[PBE0-D3(BJ)//ωB97X-D3(BJ)] the gas-phase dissociative electron attachment e⁻ + SiCl2(CO) → SiCl2⁻ + CO (remark: not checked against measurements): thermochemical threshold energy at 0 K = -1.19 eV
[PBE0-D3(BJ)//ωB97X-D3(BJ)] the gas-phase dissociative electron attachment e⁻ + Rh(CO) → Rh⁻ + CO (remark: not checked against measurements; an atom's spin-orbit lowering may be too small): thermochemical threshold energy at 0 K = 1.28 eV
[CCSD(T)//ωB97X-D3(BJ)] reaction TaCl2Br2(g) + e⁻ → TaClBr2⁺(g) + Cl(g) + 2e⁻ (remark: not checked against measurements): thermochemical threshold energy at 0 K = 11.71 eV
[r²SCAN-D4//ωB97X-D3(BJ)] appearance of Cl⁺ from gaseous SnClBr2 under electron impact (co-products: SnBr2 + 2 e⁻) (remark: not checked against measurements): thermochemical threshold energy at 0 K = 15.13 eV
[PBE0-D3(BJ)//ωB97X-D3(BJ)] gas-phase dissociative ionization e⁻ + Co(CO)(NO)(SMe2) → Co(NO)(SMe2)⁺ + CO + 2 e⁻ (remark: not checked against measurements; a ground state's spin is unsure): thermochemical threshold energy at 0 K = 7.69 eV
[B2GP-PLYP-D3(BJ)//ωB97X-D3(BJ)] dissociative electron attachment to gas-phase AsH producing As⁻ and H (remark: not checked against measurements): thermochemical threshold energy at 0 K = 1.97 eV
[ωB97M-V//ωB97X-D3(BJ)] gas-phase dissociative ionization e⁻ + GaF3(OMe2) → GaF2(OMe2)⁺ + F + 2 e⁻ (remark: not checked against measurements): thermochemical threshold energy at 0 K = 12.58 eV
[ωB97M-V//ωB97X-D3(BJ)] reaction MoBr(CO)3(g) + e⁻ → MoBr(CO)2⁻(g) + CO(g) (remark: not checked against measurements): thermochemical threshold energy at 0 K = -0.65 eV
[ωB97M-V//ωB97X-D3(BJ)] the gas-phase ion-pair formation e⁻ + Ag(N2) → Ag⁻ + N2⁺ + e⁻ (remark: not checked against measurements; unsure, as CCSD(T) disagrees): thermochemical threshold energy at 0 K = 14.87 eV
[PBE0-D3(BJ)//ωB97X-D3(BJ)] gas-phase dissociative electron attachment e⁻ + dmp → CH2NMe2⁻ + C2H4, parent molecule: 3-dimethylaminopropyl radical (remark: not checked against measurements): thermochemical threshold energy at 0 K = 1.18 eV
[r²SCAN-D4//ωB97X-D3(BJ)] dissociative electron attachment to gas-phase SiF(OH) yielding Si(OH)⁻ + F (remark: not checked against measurements): thermochemical threshold energy at 0 K = 5.84 eV
[PBE0-D3(BJ)//ωB97X-D3(BJ)] the gas-phase dissociative ionization e⁻ + W(CO)4(OH2) → W(CO)4 + H2O⁺ + 2 e⁻ (remark: not checked against measurements): thermochemical threshold energy at 0 K = 13.54 eV
[r²SCAN-D4//ωB97X-D3(BJ)] gas-phase electron-impact dissociative ionization Te(SiH3)Cl + e⁻ → SiH3⁺ + TeCl + 2e⁻ (remark: not checked against measurements): thermochemical threshold energy at 0 K = 10.72 eV
[B2GP-PLYP-D3(BJ)//ωB97X-D3(BJ)] reaction PtH2(g) + e⁻ → PtH⁺(g) + H(g) + 2e⁻ (remark: not checked against measurements): thermochemical threshold energy at 0 K = 12.45 eV
[PBE0-D3(BJ)//ωB97X-D3(BJ)] the gas-phase dissociative electron attachment e⁻ + SnMe3(dmp) → SnMe2(dmp) + CH3⁻, dmp: 3-dimethylaminopropyl (remark: not checked against measurements): thermochemical threshold energy at 0 K = 2.87 eV
[B2GP-PLYP-D3(BJ)//ωB97X-D3(BJ)] gas-phase dissociative ionization e⁻ + BMe(NMe3) → BMe⁺ + NMe3 + 2 e⁻ (remark: not checked against measurements): thermochemical threshold energy at 0 K = 9.15 eV
[B2GP-PLYP-D3(BJ)//ωB97X-D3(BJ)] Br⁻ + RhO⁺ ion-pair channel of gas-phase RhOBr under electron impact (remark: not checked against measurements): thermochemical threshold energy at 0 K = 8.28 eV
[ωB97M-V//ωB97X-D3(BJ)] appearance of H⁺ from gaseous CHF2CHF2 under electron impact (co-products: CHF2CF2 + 2 e⁻), parent molecule: 1,1,2,2-tetrafluoroethane: thermochemical threshold energy at 0 K = 17.83 eV
[r²SCAN-D4//ωB97X-D3(BJ)] the gas-phase dissociative electron attachment e⁻ + GeCl2(OMe) → GeCl(OMe) + Cl⁻ (remark: not checked against measurements): thermochemical threshold energy at 0 K = -1.52 eV
[PBE0-D3(BJ)//ωB97X-D3(BJ)] gas-phase dissociative ionization e⁻ + Ga(SMe)3 → Ga(SMe)2 + SMe⁺ + 2 e⁻ (remark: not checked against measurements): thermochemical threshold energy at 0 K = 12.39 eV
[CCSD(T)//ωB97X-D3(BJ)] the gas-phase dissociative electron attachment e⁻ + AsHBr → AsH + Br⁻ (remark: not checked against measurements): thermochemical threshold energy at 0 K = -0.77 eV
[CCSD(T)//ωB97X-D3(BJ)] gas-phase ion-pair formation e⁻ + NEt3 → CH3CH2N(CH2CH2)CH2CH3⁺ (rearranged) + H⁻ + e⁻, parent molecule: triethylamine (remark: not checked against measurements): thermochemical threshold energy at 0 K = 7.97 eV
[PBE0-D3(BJ)//ωB97X-D3(BJ)] the gas-phase ion-pair formation e⁻ + Ir(hfac)(C2H4)2 → Ir(hfac)(C2H4)⁻ + C2H4⁺ + e⁻, hfac: hexafluoroacetylacetonato (remark: not checked against measurements): thermochemical threshold energy at 0 K = 10.61 eV
[CCSD(T)//ωB97X-D3(BJ)] gas-phase dissociative ionization e⁻ + GaMeCl → GaMe + Cl⁺ + 2 e⁻ (remark: not checked against measurements): thermochemical threshold energy at 0 K = 15.75 eV